Calculated properties

formula, space group, case, method, remark, net magnetization [μB/atom], measured
CsLiMnTe₂, I4̄m2, under biaxial strain of -1.6% in the (001) plane, HSE06, not the ground state, 1.00, -
MgV₂O₅, Cmcm, -, PBEsol, -, 0.25, -
half-Heusler MnCoTe, -, under uniaxial strain of -3% in the [111] direction, TPSS, -, 1.33, -
CrMoIr8, P4/m, -, r²SCAN+rVV10, -, 0.21, -
LaMnFeGe₂, I4̄m2, keeping the LaMnFeSi₂ lattice, HSE03, -, 1.38, -
Co₂FeZn, P4/mmm, -, r2SCAN, -, 1.54, -
Ag₂AuCoO₄, Pm, -, LDA, -, 0.00, -
Ni₃PdAg, C2/c, -, r²SCAN+rVV10, -, 0.49, -
BaFeTeO₆, P312, -, PBEsol+SOC, -, 0.22, -
L21 Co₂FeAl, -, -, LDA, -, 1.18, "saturation moment per atom 1.32 μB (low temperature compared to Tc, SQUID magnetometry)"
PtPd₃Mn₄, I4/mmm, -, LDA, -, 0.00, -
Cu2NiSiO4, P2/m, +0.8% uniaxial strain along [001], AM05+U, -, 0.25, -
ScMn₂Si₂, I4/mmm, -, WC, -, 0.67, -
Sr2RuTlO6, Fm-3m, -, PBEsol, not the ground state, 0.30, -
MgTiPt₂, P4/mmm, -, LDA, -, 0.00, -
ZrVAs₂, P6₃mc, keeping the ZrTiAs₂ lattice, TM, -, 0.39, -
Zr₂CuPdAl₂, C2/m, -, PBEsol+SOC, -, 0.00, -
Cu₄MnSe₄, I4̄2m, under an applied pressure of 16 GPa, HSE06, -, 0.37, -
NiCu, Pm3̄m, -, WC, -, 0.00, -
VPtTe4, P-3m1, -, LDA (VWN), -, 0.25, -
Pb₂VO₄, I4/mmm, -, PBEsol+SOC, -, 0.14, -
Co₂Ir, P6̄m2, -, optB88-vdW, not the ground state, 1.09, -
CsVI₃, P6₃/mmc, -, PBEsol+SOC, not the ground state, 0.60, -
Mn₃Zn₂Al, Cmmm, -, PBEsol, -, 1.31, -